HSE06 gives tetragonal (P42/nmc) Hf0.5Zr0.5O2 with Gd on 6.25% of the cation sites and Ta on 6.25% of the cation sites (stress-free, one quasi-random Hf14Zr14Gd2Ta2O64 cell) (remark: not checked against measurements; the tetragonal cell is distorted, and is tetragonal only on average) a one third of the trace of the optical dielectric tensor of 4.55.
HSE06 gives O-deficient, Y-doped monoclinic Hf0.5Zr0.5O2 (P21/c), 12.5% of cation sites holding Y and 3.12% of O sites empty for charge neutrality (fully relaxed, single Hf14Zr14Y4O62 SQS) (remark: not checked against measurements) a one third of the trace of the optical dielectric tensor of 4.25.
r²SCAN predicts that HfO2, tetragonal, S.G. P42/nmc, 6.25% of cation sites occupied by Si (+3% biaxial strain relative to the polar phase's (111) plane, lowest-energy orientation for this phase, one Hf30Si2O64 SQS cell) (remark: not checked against measurements; the tetragonal cell is distorted, and is tetragonal only on average) has a one third of the trace of the optical dielectric tensor of 4.57.
HSE06 gives Sm-doped tetragonal (P42/nmc) HfO2 with Sm on 6.25% of cation sites and compensating vacancies on 1.56% of O sites (fully relaxed, single Hf30Sm2O63 SQS) (remark: not checked against measurements; the tetragonal cell is distorted, and is tetragonal only on average) a one third of the trace of the optical dielectric tensor of 4.42.
LDA predicts that monoclinic (P21/c) Hf0.5Zr0.5O2 with Y on 6.25% of the cation sites and Ta on 6.25% of the cation sites (stress-free, one quasi-random Hf14Zr14Y2Ta2O64 cell) (remark: not checked against measurements) has a one third of the trace of the optical dielectric tensor of 5.16.
PBEsol predicts that Sc-doped tetragonal (P42/nmc) ZrO2 with Sc on 6.25% of cation sites and compensating vacancies on 1.56% of O sites (+1% biaxial strain relative to the polar phase's (001) plane, lowest-energy orientation for this phase, one Zr30Sc2O63 SQS cell) (remark: not checked against measurements) has a one third of the trace of the optical dielectric tensor of 5.47.
r²SCAN+rVV10 gives Ba-doped tetragonal (P42/nmc) Hf0.5Zr0.5O2 with Ba on 3.12% of cation sites and compensating vacancies on 1.56% of O sites (+2% biaxial strain relative to the polar phase's (111) plane, lowest-energy orientation for this phase, one Zr16Hf15BaO63 SQS cell) (remark: not checked against measurements; the tetragonal cell is distorted, and is tetragonal only on average) a one third of the trace of the optical dielectric tensor of 4.87.
r²SCAN gives Sc,Ta-codoped polar orthorhombic Hf0.5Zr0.5O2 (Pca2₁) with 3.12% Sc and 3.12% Ta on the cation sites (fully relaxed, single Hf15Zr15ScTaO64 SQS) (remark: not checked against measurements) a one third of the trace of the optical dielectric tensor of 4.90.
r²SCAN+rVV10 gives Hf0.5Zr0.5O2 with molybdenum on 12.5% of its cation sites and charge-compensating vacancies on 6.25% of its cation sites, in the polar orthorhombic Pca2_1 phase (fully relaxed, single Zr14Hf12Mo4O64 SQS) (remark: not checked against measurements) a one third of the trace of the optical dielectric tensor of 5.08.
r²SCAN predicts that polar orthorhombic (Pca21) HfO2 with Pb on 9.38% of the cation sites and compensating vacancies on 4.69% of the O sites (fully relaxed, single Hf29Pb3O61 SQS) (remark: not checked against measurements) has a one third of the trace of the optical dielectric tensor of 4.86.
HSE06 predicts that polar orthorhombic (Pca21) ZrO2 with Ca on 3.12% of the cation sites and compensating vacancies on 1.56% of the O sites (fully relaxed, single Zr31CaO63 SQS) (remark: not checked against measurements) has a one third of the trace of the optical dielectric tensor of 4.62.
LDA predicts that polar orthorhombic (Pca21) ZrO2 with Dy on 12.5% of the cation sites and compensating vacancies on 3.12% of the O sites (stress-free, one quasi-random Zr28Dy4O62 cell) (remark: not checked against measurements; a more distorted form of the stress-free polar phase is lower) has a one third of the trace of the optical dielectric tensor of 5.29.
PBEsol gives Hf0.5Zr0.5O2:Si (Pca2₁, Si on 3.12% of cation sites) (fully relaxed, single Zr16Hf15SiO64 SQS) (remark: not checked against measurements) a one third of the trace of the optical dielectric tensor of 5.31.
LDA predicts that polar orthorhombic (Pca21) ZrO2 with Bi on 18.8% of the cation sites and compensating vacancies on 4.69% of the O sites (fully relaxed, single Zr26Bi6O61 SQS) (remark: not checked against measurements; a more distorted form of the stress-free polar phase is lower) has a one third of the trace of the optical dielectric tensor of 5.80.
r²SCAN+rVV10 gives tetragonal (P42/nmc) Hf0.5Zr0.5O2 with S on 6.25% of the anion sites (fully relaxed, single Hf16Zr16O60S4 SQS) (remark: not checked against measurements; the tetragonal cell is distorted, and is tetragonal only on average) a one third of the trace of the optical dielectric tensor of 5.23.
r²SCAN predicts that Ba-doped tetragonal (P42/nmc) HfO2 with Ba on 3.12% of cation sites and compensating vacancies on 1.56% of O sites (-3% biaxial strain relative to the polar phase's (111) plane, lowest-energy orientation for this phase, one Hf31BaO63 SQS cell) (remark: not checked against measurements; the tetragonal cell is distorted, and is tetragonal only on average) has a one third of the trace of the optical dielectric tensor of 4.68.
LDA predicts that Ga/Ta co-doped tetragonal Hf0.5Zr0.5O2 (P42/nmc) with 3.12% Ga and 3.12% Ta on the cation sites (fully relaxed, single Hf15Zr15GaTaO64 SQS) (remark: not checked against measurements) has a one third of the trace of the optical dielectric tensor of 5.41.
HSE06 predicts that (Ca, W) co-doped monoclinic ZrO2 (P21/c) with 6.25% Ca and 6.25% W on the cation sites (fully relaxed, single Zr28Ca2W2O64 SQS) (remark: not checked against measurements) has a one third of the trace of the optical dielectric tensor of 4.54.
PBEsol gives Si/Ce co-doped tetragonal HfO2 (P42/nmc) with 6.25% Si and 6.25% Ce on the cation sites (fully relaxed, single Hf28Si2Ce2O64 SQS) (remark: not checked against measurements; the tetragonal cell is distorted, and is tetragonal only on average; the cell is held, and may deform if free) a one third of the trace of the optical dielectric tensor of 5.21.
PBEsol gives Zn-doped tetragonal (P42/nmc) Hf0.5Zr0.5O2 with Zn on 3.12% of cation sites and compensating vacancies on 1.56% of O sites (-2% biaxial strain relative to the polar phase's (001) plane, lowest-energy orientation for this phase, one Zr16Hf15ZnO63 SQS cell) (remark: not checked against measurements) a one third of the trace of the optical dielectric tensor of 5.33.
PBEsol gives tetragonal (P42/nmc) ZrO2 co-doped with La on 6.25% and Ce on 3.12% of the cation sites, with compensating vacancies on 1.56% of the O sites (fully relaxed, single Zr29La2CeO63 SQS) (remark: not checked against measurements) a one third of the trace of the optical dielectric tensor of 5.61.
PBEsol gives Lu,Nb-codoped polar orthorhombic HfO2 (Pca2₁) with 12.5% Lu and 12.5% Nb on the cation sites (fully relaxed, single Hf24Lu4Nb4O64 SQS) (remark: not checked against measurements) a one third of the trace of the optical dielectric tensor of 5.34.
r²SCAN gives In/Ta co-doped tetragonal HfO2 (P42/nmc) with 6.25% In and 6.25% Ta on the cation sites (fully relaxed, single Hf28In2Ta2O64 SQS) (remark: not checked against measurements; the tetragonal cell is distorted, and is tetragonal only on average) a one third of the trace of the optical dielectric tensor of 4.74.
PBEsol gives tetragonal (P42/nmc) ZrO2 co-doped with La on 6.25% and Si on 3.12% of the cation sites, with compensating vacancies on 1.56% of the O sites (fully relaxed, single Zr29La2SiO63 SQS) (remark: not checked against measurements) a one third of the trace of the optical dielectric tensor of 5.45.